Calculated properties

BaRhSO6 (P312) by r2SCAN meta-GGA => spin polarisation of the electronic states near the Fermi level -96.23 %, largest on-site spin moment 0.509 Bohr magnetons
TiAg2Al (P4/mmm) by HSE06 hybrid DFT (remark: doubtful) => spin polarisation of the electronic states near the Fermi level 8.82 %, C12 59.60 GPa
EuHg (Pm-3m), initial structure: Pnma by mBEEF => spin polarisation of the electronic states near the Fermi level 68.47 %, largest on-site spin moment 6.732 Bohr magnetons
Zr2Co2Au (Immm) by r2SCAN meta-GGA => spin polarisation of the electronic states near the Fermi level -2.08 %, largest on-site spin moment 0.905 Bohr magnetons